Calculated properties

compound; case; theory; remark; transition level above valence band of In0.5Ga0.5As (+2/0) [eV]
vacant oxygen site near the boundary between the Al2O3 overlayer and arsenic-terminated In0.5Ga0.5As(001); 5.2 Å deep in a-Al2O3 from interface 1 (top As-terminated (001) surface of In0.5Ga0.5As), 3-fold Al-coordinated site; TASK; "one site in one model; not converged with the cell's size; a lower structure may be missing; the same calculation in HSE06 missed its lab check"; 0.80